Calculated properties

formula, case, theory, remark, result
α-cristobalite SiO2(101) surface with 4.9 Si-H groups per nm², "etch step (*O)3SiH + H2O(g) → (*O)2SiH(OH) + *OH (H2O breaking the Si-O back bond), periodic slab with a lateral area of 1.63 nm²", transition-state theory on rev-vdW-DF2//r²SCAN+rVV10, r2SCAN+rVV10 missed its lab check on barriers, "log10 of the elementary-step rate per free surface site in s⁻¹ from the gas at p = 1 Torr and T = 25 °C -16.8; log10 of the elementary-step rate per free surface site in s⁻¹ from the gas at p = 1 Torr and T = 250 °C -8.7; log10 of the elementary-step rate per free surface site in s⁻¹ from the gas at p = 1 Torr and T = 600 °C -4.2; log10 k (k in s⁻¹, reaction from the adsorbed state, 25 °C) -10.2; log10 k (k in s⁻¹, reaction from the adsorbed state, 250 °C) -1.0"
"NH2/NH-terminated β-Si3N4(10-10) (4.5 NH2/nm², 4.5 NH/nm²)", "etch step (*N)3SiF + HF(g) → (*N)2SiF2 + *NH (HF breaking the Si-N back bond), periodic slab with a lateral area of 1.32 nm²", transition-state theory on HSE06-D3(BJ)//r²SCAN+rVV10 with a CCSD(T) cluster correction, r2SCAN+rVV10 missed its lab check on barriers; a higher saddle may lie on the way, "log10 of the elementary-step rate per free surface site in s⁻¹ from the gas at p = 1 Torr and T = 250 °C -9.5; log10 of the elementary-step rate per free surface site in s⁻¹ from the gas at p = 1 Torr and T = 600 °C -4.6; log10 k (k in s⁻¹, reaction from the adsorbed state, 25 °C) -23.1; log10 k (k in s⁻¹, reaction from the adsorbed state, 250 °C) -7.8; log10 k (k in s⁻¹, reaction from the adsorbed state, 600 °C) 0.3"
Ge(100)-(2×1):Br with one Br per dimer atom, "etch step (*Ge)2GeBr2 + HBr(g) → (*Ge)GeBr3 + *GeH (HBr breaking the Ge-Ge back bond; once the site has reacted with 1 HBr), periodic slab with a lateral area of 1.28 nm²", transition-state theory on RPBE//r²SCAN+rVV10, r2SCAN+rVV10 missed its lab check on barriers; a higher saddle may lie on the way; includes the strain of a crowded layer, log10 of the elementary-step rate per free surface site in s⁻¹ from the gas at p = 1 Torr and T = 25 °C -31.5; log10 of the elementary-step rate per free surface site in s⁻¹ from the gas at p = 1 Torr and T = 250 °C -16.9; log10 of the elementary-step rate per free surface site in s⁻¹ from the gas at p = 1 Torr and T = 600 °C -9.0
"H-terminated Si(100)-(2×1), one H per dimer atom", "etch step (*Si)SiBr3 + Br(g) → *Si• + SiBr4(g) (Br• breaking the last Si-Si back bond; once the site has reacted with 2 HBr), lateral cell area of 1.18 nm²", transition-state theory on RPBE//r²SCAN+rVV10, r2SCAN+rVV10 missed its lab check on barriers; a barrierless path may exist; semilocal DFT tends to lower or remove radicals' barriers; the path was followed in a higher electronic state; without the halogen atom's spin-orbit coupling, "log10 of the gas-surface reaction rate per open site in s⁻¹ at 1 Torr and 25 °C, gas phase as the initial state -4.3; log10 of the gas-surface reaction rate per open site in s⁻¹ at 1 Torr and 250 °C, gas phase as the initial state -0.8; log10 of the gas-surface reaction rate per open site in s⁻¹ at 1 Torr and 600 °C, gas phase as the initial state 1.2"